* a-SiO2 with 4.1 OH/nm², etch step (*O)2SiF2 + HF(g) → (*O)SiF3 + *OH (HF breaking the Si-O back bond; once the site has reacted with 1 HF), at a site where one Si atom starts bonded to F at 1.57, F at 1.57, O at 1.61, O at 1.61 Å, 1.45 nm² cell: r2SCAN+rVV10 (remark: one patch of a glass that a learned potential made; one site of one small amorphous model; the surface is metastable, as it has a lower form) zero-point correction to the activation barrier from the adsorbed state -0.07 eV, zero-point contribution to the energy of the transition state above the separated reactants 0.01 eV, zero-point energy contribution to the adsorption energy prior to reaction 0.08 eV, ZPE correction to the reaction energy (separated reactants → product) 0.08 eV
* Ge(001)-(2×1) with all other surface sites capped by H, reaction Br* + H* → HBr(g) (recombinative desorption) at the two atoms of one dimer (Ge-Br and Ge-H), 2.56 nm² cell: r2SCAN+rVV10 (remark: the saddle may be that of another motion) zero-point energy difference between transition state and initial state -0.04 eV
* bare Si(001)-2×1 surface, reaction H2O(g) → OH* + H* (dissociative adsorption) at the two atoms of one dimer (bare Si and bare Si), 2.36 nm² cell: r2SCAN+rVV10 zero-point energy correction to the activation energy from the adsorbed state -0.16 eV, zero-point vibrational contribution to the energy of the activated complex, relative to the separated reactants -0.05 eV, ZPE contribution to the adsorption energy of the precursor state before reaction 0.11 eV, ZPE correction to the reaction energy, separated reactants → product 0.02 eV
* otherwise H-covered Si(001)-2×1 with rebonded SB steps, reaction Si2H6(g) → Si2H5* + H* (dissociative adsorption; Si2H5 goes to the Ge atom and H to the Si atom) at two neighbouring rebonded atoms at a step's foot (bare Si and bare Ge), 4.73 nm² cell: r2SCAN+rVV10 zero-point energy correction to the activation energy from the adsorbed state -0.03 eV, zero-point vibrational contribution to the energy of the activated complex, relative to the separated reactants -0.01 eV, ZPE contribution to the adsorption energy of the precursor state before reaction 0.02 eV, ZPE correction to the reaction energy, separated reactants → product 0.04 eV